Calculations on MnPt₃ [P6₃/mmc] with r2SCAN meta-GGA yield a NN Pt–Pt separation of 2.74 Å and a minimum manganese–platinum bond distance d_min of 2.76 Å.